First-principles data

Formula, System, Theory, Remark, Result
wurtzite AlN with Ca on 16.7% of the cation sites and Ti on 16.7% of the cation sites, "(0001) film at +3% biaxial strain, one quasi-random Al32Ca8Ti8N48 cell, single domain", LDA, not checked against measurements, "piezoelectric constant e33 2.60 C/m²; piezoelectric constant e31 -0.45 C/m²; piezoelectric constant e15 -0.15 C/m²; piezoelectric constant e31,f of a clamped film -2.25 C/m²"
polar orthorhombic (Pca21) Hf0.5Zr0.5O2 with B on 12.5% of the cation sites and compensating vacancies on 3.12% of the O sites, "stress-free, one quasi-random Hf14Zr14B4O62 cell, single domain, axis 1 the long one and 3 along the polarization as counted from fluorite", PBEsol, not checked against measurements, piezoelectric constant e33 -0.92 C/m²; piezoelectric constant e31 -1.19 C/m²; piezoelectric constant e32 -0.75 C/m²; piezoelectric constant e15 -0.21 C/m²; piezoelectric constant e24 0.32 C/m²